DFT results

Calculations on P_{S} (site 1 of 2) in monoclinic Pt₂SSe₂Te in Cm (substituted fraction x = 1/6) with r²SCAN (remark: doubtful: it includes the strain energy of another functional's geometry) yield a ΔE_sub of 0.46 eV.
With WC, we obtain for Se_{B} in tetragonal Sc₂Rh₅ZnB₂ in P4/mbm (substituted fraction x = 1/8) (remark: doubtful: it includes the strain energy of another functional's geometry) a ΔE_sub of 2.29 eV.
Calculations on Br_{O} in rutile-type ruthenium dioxide (substituted fraction x = 1/16) with SevenNet-l3i5 (machine-learned potential) yield a ΔE_sub of 2.94 eV.
With r2SCAN+rVV10, we obtain for Ag substituting for Mg in Rb2MgMnF6 in P4/mmm (1 in 4) (remark: not the ground state) a ΔE_sub of 6.58 eV.
With r²SCAN, we obtain for Pb_{P} (4-fold site) in triclinic Sr₂Zn₂P₃ in P1̄ (substituted fraction x = 1/12) a ΔE_sub of 2.52 eV.
With WC, we obtain for K_{La} (6-fold site) in tetragonal La₃RuTe₂ in I4/mmm (substituted fraction x = 1/15) (remark: doubtful: it includes the strain energy of another functional's geometry) a ΔE_sub of 1.46 eV.
Calculations on Au_{Ir} in monoclinic Y₄RuIr in C2/c (substituted fraction x = 1/4) with r2SCAN+SOC yield a ΔE_sub of 0.19 eV.
Calculations on Zn_{Pd} (site 1 of 3) in monoclinic Pd₃Ni₅Ge₄ in Pm (substituted fraction x = 1/6) with r2SCAN+SOC (remark: doubtful: it includes the strain energy of another functional's geometry) yield a ΔE_sub of 0.67 eV.
Calculations on Mg_{Cr} (4-fold site) in cubic Cr₂₃C₆ in Fm3̄m (substituted fraction x = 1/23) with PET-OMat-S (machine-learned potential) yield a ΔE_sub of 1.61 eV.
Calculations on Hf substituting for Zr in Y5Zr3N8 in R-3m (1 in 6) with r2SCAN+D3(BJ)+SOC (remark: doubtful: it includes the strain energy of another functional's geometry) yield a ΔE_sub of 0.01 eV.
Calculations on Hg_{In} in orthorhombic Au₄InSn₂ in Pbam (substituted fraction x = 1/4) with GGA-PBEsol yield a ΔE_sub of 0.48 eV.
With r2SCAN+rVV10, we obtain for S_{Cl} in trigonal Na₃InCl₆ (substituted fraction x = 1/24) (remark: doubtful: it includes the strain energy of another functional's geometry) a ΔE_sub of 2.94 eV.
With r2SCAN+SOC, we obtain for Zr_{Ta} (site 1 of 3) in monoclinic Ta₅In in C2/m (substituted fraction x = 1/20) (remark: doubtful: it includes the strain energy of another functional's geometry) a ΔE_sub of -0.14 eV.
With optB88-vdW, we obtain for Ta substituting for Ti in LiNbO3-type ZnTiO3 in R3c (1 in 14) (remark: doubtful: it includes the strain energy of another functional's geometry) a ΔE_sub of 1.30 eV.
With SG4, we obtain for Sn_{In} (next to 3 As and 1 Sb) in monoclinic InAl₂As₂Sb in Pm (substituted fraction x = 1/4) (remark: doubtful) a ΔE_sub of 0.66 eV.
With GGA-PBEsol, we obtain for Au_{Mn} in orthorhombic Mg₂MnO₃ in Immm (substituted fraction x = 1/6) (remark: doubtful: it relaxed to a cell whose proportions differ from the given one's by over 8%) a ΔE_sub of 3.26 eV.
With HSE06, we obtain for In_{Zn} in orthorhombic CdZnSeTe in Pmn2₁ (substituted fraction x = 1/8) a ΔE_sub of 1.32 eV.
With rVV10, we obtain for Ta_{Hf} (site 1 of 3) in monoclinic Hf₃VS₈ in P2/m (substituted fraction x = 1/6) a ΔE_sub of 1.64 eV.
With PET-OMat-S (machine-learned potential), we obtain for Ni_{Ga} in Ti₂GaN MAX phase (substituted fraction x = 1/8) a ΔE_sub of 1.05 eV.
With r2SCAN+rVV10, we obtain for Ga_{Al} (site 1 of 3) in rhombohedral Ag₅Al₃ in R3m (substituted fraction x = 1/12) a ΔE_sub of 0.13 eV.
With HSE06, we obtain for W substituting for Ta in TaPd in P4/nmm (1 in 16) a ΔE_sub of 1.44 eV.
With r²SCAN, we obtain for Mg_{Fe} in L12 FePt₃ in Pm3̄m (substituted fraction x = 1/8) (remark: not the ground state) a ΔE_sub of -1.55 eV.
With SG4, we obtain for Ti_{Hf} in trigonal HfNbWC₃ in P3m1 (substituted fraction x = 1/4) (remark: doubtful: the cells may differ in a second way, such as a distortion that only some of them made, so their differences needn't come from the stated change) a ΔE_sub of 0.06 eV.
With PET-OMat-S (machine-learned potential), we obtain for In_{Ge} in tetragonal LaIr₂SnGe in P4/nmm (substituted fraction x = 1/8) a ΔE_sub of 0.94 eV.